Calculated properties

α-cristobalite SiO2(101) with a single-silanol density of 4.9 nm⁻², band of the symmetric Ru-C stretch of C bonded to O and Ru (mixed with the skeletal bend at CH bonded to two C and Ru; skeletal bend at C bonded to O and Ru; one mode per cell) at the reacting site after the step Ru(chd)(CO)3 → Ru(chd)(CO)2* + CO (chd = 1,3-cyclohexadiene), 1.6 nm² supercell
functional: rev-vdW-DF2
remark: not checked against measurements; the product may have lower forms
infrared intensity I_⊥ (per cell, field perpendicular to the surface plane): 0.6 km/mol